First-principles data

compound  space group  functional  remark  result
TlCu2O2  Imma  r2SCAN  -  largest atomic magnetic moment 0.58 μB; saturation magnetization 0.00 T; energy by which FM order is favored over the best competing order -6 meV per magnetic atom
C36 Ni2Mg  -  r2SCAN+rVV10  the magnetic order is undecided  largest atomic magnetic moment 0.36 μB; saturation magnetization 0.16 T; unsigned degree of spin polarisation at EF 41 %; energy by which FM order is favored over the best competing order 0.0 meV per magnetic atom
U3CeO8  Cmmm, #65  HSE06  the magnetic order is undecided  largest atomic magnetic moment 1.67 μB; saturation magnetization 0.43 T; energy by which FM order is favored over the best competing order 0.0 meV per magnetic atom
Zn7Fe  Fm-3m, #225  r2SCAN  -  largest atomic magnetic moment 2.75 μB; saturation magnetization 0.27 T; unsigned degree of spin polarisation at EF 0.00 %; energy by which FM order is favored over the best competing order 11 meV per magnetic atom
Ga4Co3Mn  P4/mmm, #123  r2SCAN  -  largest atomic magnetic moment 3.20 μB; saturation magnetization 0.25 T; unsigned degree of spin polarisation at EF 17 %; energy by which FM order is favored over the best competing order 36 meV per magnetic atom
Sn10La11  I4/mmm, #139  r2SCAN  -  largest atomic magnetic moment 0.28 μB; saturation magnetization 0.00 T; unsigned degree of spin polarisation at EF 0.00 %; energy by which FM order is favored over the best competing order -11 meV per magnetic atom
Cr2PdO6  P42/mnm, #136  r2SCAN+U  -  largest atomic magnetic moment 1.85 μB; saturation magnetization 0.53 T; unsigned degree of spin polarisation at EF 100 %; energy by which FM order is favored over the best competing order 4 meV per magnetic atom
CuCoMnGe2  Pmma, #51  r2SCAN  -  largest atomic magnetic moment 3.23 μB; saturation magnetization 0.00 T; unsigned degree of spin polarisation at EF 0.00 %; energy by which FM order is favored over the best competing order -53 meV per magnetic atom
TcSc5  C2/m, #12  r2SCAN  -  largest atomic magnetic moment 0.19 μB; saturation magnetization 0.00 T; unsigned degree of spin polarisation at EF 0.00 %; energy by which FM order is favored over the best competing order -8 meV per magnetic atom
CrCo2  Cmcm  r2SCAN  -  largest atomic magnetic moment 1.95 μB; saturation magnetization 0.00 T; unsigned degree of spin polarisation at EF 0.00 %
SnGaNb6  Pm-3, #200  r2SCAN+rVV10  the magnetic order is undecided  largest atomic magnetic moment 0.15 μB; saturation magnetization 0.13 T; unsigned degree of spin polarisation at EF 2 %; energy by which FM order is favored over the best competing order 3 meV per magnetic atom
CrB-type GaPr  -  r2SCAN  4f moments left out; the magnetic order is undecided  largest atomic magnetic moment 0.09 μB; saturation magnetization 0.05 T; unsigned degree of spin polarisation at EF 44 %; energy by which FM order is favored over the best competing order 4 meV per magnetic atom
Ti4ZrN2  R-3m, #166  r2SCAN+D4  the magnetic order is undecided  largest atomic magnetic moment 0.21 μB; saturation magnetization 0.08 T; unsigned degree of spin polarisation at EF 14 %; energy by which FM order is favored over the best competing order 0.0 meV per magnetic atom
Li2EuSiTe4  I-42m  r2SCAN  -  largest atomic magnetic moment 6.97 μB; saturation magnetization 0.00 T; energy by which FM order is favored over the best competing order -3 meV per magnetic atom
Ba5Nb3O13  P63/m  r2SCAN  -  largest atomic magnetic moment 0.92 μB; saturation magnetization 0.00 T; energy by which FM order is favored over the best competing order -4 meV per magnetic atom
Fe4Cu3NdO12  Im-3, #204  r2SCAN+U+rVV10  4f moments left out  largest atomic magnetic moment 3.90 μB; saturation magnetization 0.00 T; energy by which FM order is favored over the best competing order -195 meV per magnetic atom
V2In  I4/mmm  r2SCAN+rVV10  -  largest atomic magnetic moment 1.20 μB; saturation magnetization 0.00 T; unsigned degree of spin polarisation at EF 0.00 %; energy by which FM order is favored over the best competing order -13 meV per magnetic atom
Fe3Co4Si  R-3m  r2SCAN  -  largest atomic magnetic moment 3.16 μB; saturation magnetization 2.03 T; unsigned degree of spin polarisation at EF 18 %; energy by which FM order is favored over the best competing order 84 meV per magnetic atom
ZnTi4N2  P63/mmc, #194  r2SCAN  the magnetic order is undecided  largest atomic magnetic moment 0.22 μB; saturation magnetization 0.09 T; unsigned degree of spin polarisation at EF 7 %; energy by which FM order is favored over the best competing order 2 meV per magnetic atom
BaCrReO6  P312  r2SCAN  -  largest atomic magnetic moment 2.31 μB; saturation magnetization 0.00 T; energy by which FM order is favored over the best competing order -6 meV per magnetic atom
Ga4MnZnSe8  P-4, #81  r2SCAN+rVV10  -  largest atomic magnetic moment 4.25 μB; saturation magnetization 0.00 T; energy by which FM order is favored over the best competing order -8 meV per magnetic atom
AlFe3Y2  R-3m, #166  r2SCAN  -  largest atomic magnetic moment 2.59 μB; saturation magnetization 0.00 T; unsigned degree of spin polarisation at EF 0.00 %; energy by which FM order is favored over the best competing order -83 meV per magnetic atom
MnSrO2Br  Cmcm, #63  r2SCAN+U  -  largest atomic magnetic moment 3.22 μB; saturation magnetization 0.00 T; energy by which FM order is favored over the best competing order -44 meV per magnetic atom
PtVO4  I41md  r2SCAN  -  largest atomic magnetic moment 0.84 μB; saturation magnetization 0.00 T; energy by which FM order is favored over the best competing order -6 meV per magnetic atom